Simulation summary

Compound, Symmetry, Case, Functional, Remark, Result
WCl5 + CH3CH2OH → W(CH3CH2O)Cl4 + HCl protolysis transition state in the gas phase, -, S = 1/2 pathway, ωB97X-D3(BJ), -, H-Cl distance (forming bond) 1.45 Å; H-Cl Mayer bond order (forming bond) 0.65
gaseous Ti(CF3)4, -, name: tetrakis(trifluoromethyl)titanium, r2SCAN-D4//ωB97X-D3(BJ), not checked against measurements; DFT may falsely share the charge between the ion's pieces, adiabatic ionization energy (the cation is in loosely held pieces) 4.22 eV
amorphous InGaZnO_x (In/Ga/Zn molar ratio 3/2/1), -, "O atom (bonded to 3 In and 1 Ga; to 2 In and 1 Zn without the defect; 3.96 Å from the defect) at an O vacancy (charge +2; the missing O was bonded to 1 In and 2 Ga; nearest metals In at 1.9 Å, Ga at 2.2 Å, Ga at 2.7 Å, Ga at 3.4 Å and Ga at 3.5 Å)", r²SCAN, "not checked against measurements; a learned potential made the glass; includes a lasting rearrangement of the glass; without the cell's charged background, about 0.2 eV higher per unit of positive charge; with the core hole its sign may differ", initial-state O 1s binding-energy shift (relative to its element's mean in the defect-free film) -0.22 eV; initial-state O 1s binding-energy shift (relative to the same atom without the defect) 0.31 eV
InGaZnO4, P2/m, "(W(In) + V(In)) complex, Ga and Zn ordered in rows, charge -1, spin 1/2, on the In site with 6 O at a mean 2.19 Å and the In site with 6 O at a mean 2.19 Å, about C1 symmetry, nucleus: W with 6 O at 1.81 to 2.16 Å, part of the defect and with the most spin", HSE06, sensitive to the k-mesh, net spin on the atom (in its Voronoi cell) 0.766 electrons; net s spin on the atom (in its PAW sphere) 0.056 electrons; net p spin on the atom (in its PAW sphere) 0.002 electrons; net d spin on the atom (in its PAW sphere) 0.745 electrons; net f spin on the atom (in its PAW sphere) 0.001 electrons
Sb_Si point defect near the interface of SiO2 on Si3N4, -, "site with 1 N and 3 O neighbors in amorphous SiO2, 1.3 Å away from interface 2", TASK, one site in one model; the same calculation in HSE06 missed its lab check, transition level above valence band of amorphous Si3N4 (0/-1) 0.52 eV
zincite (ZnO), -, "C(O), total spin moment of 3 μB in the +1 charge state and 2 μB in the 0 charge state", r²SCAN, one charge is never the lowest (negative U), mass-weighted displacement ΔQ between the charge states (+1/0) 2.78 amu^½ Å; largest displacement of an atom between the charge states (+1/0) 0.14 Å
bare Au(111), -, "ordered monolayer of the phosphonic acid C2H7O3P (R-PO(OH)2 → RPO3H* + ½ H2, R = ethyl)", r2SCAN+rVV10 on rev-vdW-DF2 geometries, this kind of calculation missed its lab check; without the herringbone reconstruction, "packing density with the lowest energy per molecule (out of 3.43, 3.92 and 4.58) 4.58 molecules/nm²"
aqueous In-O scission with the HF/H3O⁺ pair as the etchant (In(OH)2(H2O)-OIn(OH)2(H2O) cluster for In2O3), -, "3 additional explicit water molecules, 1 M preassociated etchant, incoming ligand binds to the metal first", ωB97M-V/C-PCM//B3LYP-D4, "this method missed its lab check; includes the metal's uptake of water; the metal may hold too few waters; forms with a further bridge, which can be much lower, were left out", "Gibbs energy of the first transition state relative to the separated reactants (In-F forms, 25 °C) -137.5 kJ/mol; Gibbs energy of the second transition state relative to the separated reactants (2 H transfers, 25 °C) -121.3 kJ/mol; Gibbs energy of the second intermediate relative to the separated reactants (with the bond whole and a new group other than water on the metal, 25 °C) -134.0 kJ/mol; Gibbs energy of the third transition state relative to the separated reactants (In-O breaks, 25 °C) -129.4 kJ/mol; Gibbs energy of the product complex relative to the separated reactants (25 °C) -159.9 kJ/mol"
Ir, Fm-3m, "decohesion at a (111) layer of interstitial hydrogen atoms, 1 H per 2 primitive in-plane unit cells (planar density 7.82 × 10¹⁴ cm⁻²), electrically neutral cell, fracture plane between layers initially 2.22 Å apart", r2SCAN+rVV10 on r2SCAN geometries, -, "change in the relaxed work of separation per H atom (its segregation energy from the crystal to the new surface, negative if it embrittles) -1.61 eV; relative change in the relaxed work of separation (from the pure crystal's) -34.2 %"
β-Si3N4, P6_3/m, "(C(Si) + V(N)) complex, N site surrounded by 3 Si atoms averaging 1.74 Å away, m_tot(q = 0) = 1 μB, m_tot(q = -1) = 0 μB, q = 0 not in its ground-state configuration", HISS, "from an extrapolated curve; such barriers missed their lab check, and real ones can be far lower", classical capture barrier from the configuration-coordinate curves (hole capture at charge -1) 2.25 eV
amorphous In-Ga-Zn oxide (In:Ga:Zn = 1:1:2), -, "Ga atom (bonded to 4 O; 2.32 Å from the defect) at an O vacancy (charge +2; the missing O was bonded to 1 In, 1 Ga and 1 Zn; nearest metals In at 2.2 Å, Ga at 2.3 Å, Zn at 2.4 Å, Zn at 3.2 Å and Zn at 3.3 Å)", LAK on r2SCAN geometries, such values missed their lab check; a learned potential made the glass, quadrupole coupling C_Q of ⁷¹Ga 38.3 MHz
baddeleyite (ZrO2), -, "(Cl(O) + V(O)) complex, charge 0, spin 1/2, on the O site with 3 Zr at a mean 2.09 Å and the O site with 3 Zr at a mean 2.09 Å, about C1 symmetry, nucleus: Zr with 7 O at 2.06 to 2.25 Å, 3.36 Å from the atom with the most spin", DD-PBE0 on HSE06 geometries, not checked against measurements, quadrupole coupling eQVzz/h of ⁹¹Zr -27.5 MHz
diamond (C), -, "Mn on C's site, charge 0, spin 1/2, about D2d symmetry, nucleus: C with 4 C at 1.54 to 1.55 Å, 2.96 Å from the atom with the most spin, mean of 8 alike", DD-PBE0 on HSE06 geometries, -, isotropic ¹³C hyperfine coupling a -1.23 MHz; axial ¹³C hyperfine coupling b (A∥ = a + 2b) 0.81 MHz; net spin on the atom (in its Voronoi cell) -0.001 electrons
a-GaZnO (Ga:Zn = 2:1), -, "O atom (bonded to 1 Ga and 2 Zn; 2.85 Å from the defect) at interstitial H (charge +1; as a hydroxyl; nearest metals Zn at 2.4 Å, Ga at 2.4 Å, Ga at 2.5 Å, Zn at 2.6 Å and Ga at 2.7 Å)", r²SCAN, "not checked against measurements; a learned potential made the glass; without the cell's charged background, about 0.2 eV higher per unit of positive charge; with the core hole its sign may differ", initial-state O 1s binding-energy shift (relative to its element's mean in the defect-free film) -0.52 eV; initial-state O 1s binding-energy shift (relative to the same atom without the defect) 0.08 eV
reaction AlH(CH3)2* → Al(CH3)2* + H* on Al-terminated γ-TiAl(110) precovered with 3.7 CH3CH(CH3)O per nm², -, lateral cell area: 1.37 nm², rev-vdW-DF2, "this method missed its lab check on clean surfaces' barriers; an adsorbed state may be short-lived; the layer rearranges into a higher form than its reference, and a lower one may exist; the search may have missed a lower arrangement of the layer; the barrier may be far too high, as the top wasn't joined to the reactant; no saddle, as the path falls straight to the products; further bonds break past the saddle", energy of the proposed path's top above the adsorbed reactant 0.54 eV
hexagonal La2O3, P-3m1, "(Ge(La) + H(i)) complex, charge +2, C1 symmetry, local vibrational mode: the highest of 3 found about its light atoms, mainly a stretch of O-H", r²SCAN, "rough, as the stretch pulls hard on its neighbours", isotope shift of the harmonic wavenumber (D in place of the defect's H) -964.9 cm-1; harmonic H/D wavenumber ratio (D in place of the defect's H) 1.374; isotope shift of the harmonic wavenumber (¹⁸O in place of ¹⁶O at an O 0.97 Å from the defect's H) -11.5 cm-1
amorphous InGaZnO_x (In/Ga/Zn molar ratio 2/3/1), -, "Ga atom (bonded to 5 O; 3.78 Å from the defect) at interstitial H (charge -1; as a hydroxyl; nearest metals Ga at 2.5 Å, In at 2.6 Å, In at 2.7 Å, In at 3.0 Å and In at 3.2 Å)", LAK on r2SCAN geometries, "such values missed their lab check; a learned potential made the glass; it may ionize in a larger cell; metals trap two of the electrons, and in HSE06 such forms are almost never as stable as charge +1; the sign means little, as η is near 1", quadrupole coupling C_Q of ⁷¹Ga -6.5 MHz
bare β-Mo2N(001), -, "recoil ejection of N from the surface, outermost surface N, 5-fold coordinated to Mo, one run after a 8.748 eV kick straight out along the normal, lateral cell area 1.44 nm², 0 K", r2SCAN molecular dynamics, -, kinetic energy of the N along the normal (at 5 fs) 7.72 eV; kinetic energy of the N along the normal (at 10.57 fs) 5.53 eV; kinetic energy of the N along the normal (at 16.21 fs) 3.39 eV; kinetic energy of the N along the normal (at 25.56 fs) 1.53 eV; kinetic energy of the N along the normal (at 39.62 fs) 0.68 eV; kinetic energy of the N along the normal (at 56.46 fs) 0.44 eV
bare Ru(0001), -, "band of the symmetric C-H stretch of CH3 bonded to three Ru (one mode per cell) at the reacting site before the step Me* + H* → CH4 (earlier: CH4 dissociates at a bond to H), 1.0 nm² cell", rev-vdW-DF2, not checked against measurements, "infrared intensity (per cell, field normal to the surface) 0.1 km/mol"
ordered Hf0.5Zr0.5O2, Pc, "(Si(Hf) + V(O)) complex, O site, 2 Hf + 1 Zr neighbours at a mean 2.11 Å, net moment 0 μB at charge 0 and 1 μB at charge -1, metastable form at charge -1", HSE06 + one-dimensional multiphonon theory, "it has rearranged away from the named sites; from an extrapolated curve; such values missed their lab check badly, and real capture can be far faster", direct multiphonon capture cross-section at 300 K (electron capture at charge 0) 4.3e-15 cm²; direct multiphonon capture cross-section at 150 K (electron capture at charge 0) 6.1e-15 cm²; direct multiphonon capture cross-section at 450 K (electron capture at charge 0) 3.4e-15 cm²; direct multiphonon capture coefficient at 300 K (electron capture at charge 0) 3.7e-08 cm³/s; activation energy of the capture cross-section near 300 K (electron capture at charge 0) -0.01 eV
B on Si's site with added H near the interface of pseudomorphic Si0.75Ge0.25 on Si(001), -, 3.4 Å into the Si0.75Ge0.25 from interface 1, HSE06, one site in one model; the passivant doesn't stay bonded at the defect; its rebonding leaves an atom further out short of a bond, "net spin moment (charge state -1) 1 μB; largest Hirshfeld spin of one atom, on Ge (charge state -1) 0.27 μB"
single Bi atom adsorbed on clean InAs(110), -, -, transition-state theory on HSE06//r2SCAN+rVV10 with r2SCAN+rVV10's prefactor, the same calculation in r2SCAN+rVV10 missed its lab check on barriers, rate per path of hopping in the second easiest direction (25 °C) 8.2e-06 s⁻¹; rate per path of hopping in the second easiest direction (100 °C) 0.026 s⁻¹; rate per path of hopping in the second easiest direction (250 °C) 260 s⁻¹; rate per path of hopping in the second easiest direction (400 °C) 42000 s⁻¹
a-InZnO (In:Zn = 2:1), -, "O atom (bonded to 2 In and 2 Zn; 3.67 Å from the defect) at an O vacancy (charge 0; the missing O was bonded to 3 In and 1 Zn; nearest metals In at 2.0 Å, In at 2.1 Å, In at 2.5 Å, Zn at 2.8 Å and In at 3.0 Å)", LAK on r2SCAN geometries, such values missed their lab check; a learned potential made the glass; it may ionize in a larger cell, quadrupole coupling C_Q of ¹⁷O -2.12 MHz
α-cristobalite SiO2(101) surface with 4.9 single silanol groups/nm², -, "reaction O-H* + SiF4 → O-SiF3* + HF (first ligand exchange), lateral cell size 1.63 nm²", transition-state theory on r2SCAN+rVV10, this method missed its lab check on barriers, "log10 of the rate constant of crossing the barrier in s⁻¹ (from the adsorbed state, 300 °C) 4.6; log10 of the rate constant of crossing the barrier in s⁻¹ (from the adsorbed state, 400 °C) 5.5"
bare Ni(111), -, "ordered monolayer of C6H6O (R-OH → RO* + ½ H2, R = phenyl), 4.81 molecules per nm², 2 per cell", BEEF-vdW on rev-vdW-DF2 geometries, this kind of calculation missed its lab check; such changes were mostly too negative, change in work function on coating -1.24 eV
polar orthorhombic (space group No. 29) Hf0.5Zr0.5O2 co-substituted with La (12.5% of cation sites) and Ti (6.25% of cation sites) plus compensating O-site vacancies (3.12% of O sites), -, "σ = 0, single SQS configuration, Hf13Zr13La4Ti2O62", r2SCAN+rVV10, not checked against measurements, mean optical permittivity 4.86
Ti(0001) (clean surface), -, "ordered monolayer of the thiol C6H6S (R-SH → RS* + ½ H2, R = phenyl), 3.85 molecules per square nanometre, with 2 in the computational cell", optB88-vdW on rev-vdW-DF2 geometries, not checked against measurements; r2SCAN+rVV10's magnetism here may be an artefact; noisy by about 0.05 eV, work function of the uncoated surface 4.58 eV
"hydroxylated monoclinic HfO2(-111), with 2.3 terminal OH and 2.3 bridging OH per nm²", -, "reaction O-H* + MoCl5 → O-MoCl4* + HCl (first ligand exchange), 1.31 nm² cell", HSE06-D3(BJ)//r2SCAN+rVV10, not checked against measurements, "reaction energy (from the separated reactants to the separated products) -2.54 eV; reaction energy (from the separated reactants to the adsorbed products, before desorption) -3.17 eV; desorption energy of the gaseous product 0.63 eV"
Si46N32C26H28 model of a-SiCN:H at 21 at% H, -, "one Kr atom, at one cell's bottleneck, in a ring of 10 Si, 7 C and 3 N atoms, centred 1.73 Å from the nearest atom of the undisturbed glass, closest contact Kr to H 2.34 Å", r2SCAN+rVV10, not checked against measurements; the glass is a bond-switching model, "barrier to permeation (highest point of the easiest path through the glass, relative to the free gas) 1.13 eV; zero-point correction to the barrier to permeation 0.01 eV"
cubic Y2O3, -, "(N(O) + V(O)) complex, charge +2, spin 1/2, about C1 symmetry, nucleus: O with 4 Y at 2.24 to 2.34 Å, 3.23 Å from the atom with the most spin", HSE06, -, isotropic ¹⁷O hyperfine coupling a -1.69 MHz; axial ¹⁷O hyperfine coupling b (A∥ = a + 2b) -1.65 MHz; quadrupole coupling eQVzz/h of ¹⁷O -0.61 MHz; field-gradient asymmetry η 0.79; net spin on the atom (in its Voronoi cell) 0.009 electrons; net p spin on the atom (in its PAW sphere) 0.008 electrons
a bilayer of ZrSSe (S-Zr-Se from the bottom) on ZrS2 in AbC BcA stacking, -, "sites lettered from the bottom, anions in capitals, strained to a common lattice", rev-vdW-DF2, not checked against measurements, valence band maximum relative to the vacuum above -5.945 eV; conduction band minimum relative to the vacuum above -5.583 eV
interstitial O near the interface of amorphous SiO2 on amorphous InGaZnO4 (model 2), -, "within the a-InGaZnO4 film, 4.0 Å away from interface no. 2, (2 In, 1 Zn)-coordinated at net charge +1, (2 In, 1 Zn)-coordinated at net charge -2", HSE06, one site in one model; shallow levels aren't counted; the defect moves or rebonds away from this site, stable charge with the Fermi level at the VBM of amorphous InGaZnO4 1 e; stable charge with the Fermi level at the CBM of amorphous InGaZnO4 -2 e